Simulation summary

Q: What does RPBE give for ordered Ge0.25Si0.75O2 (space group C2) (remark: doubtful: it includes the strain energy of another functional's geometry)?
A: The formation energy per atom is -2.4 eV/atom.

Q: What does DFT-LDA give for InNaO (space group P4/mmm)?
A: The incompressibility is 62 GPa.

Q: What does rev-vdW-DF2 give for CPbSiSn (space group R3m)?
A: The formation energy per atom is 0.2 eV/atom.

Q: What does DFT (PBE) give for GaN4Sc2Y (space group R3m)?
A: The static dielectric constant ε_0 is 59.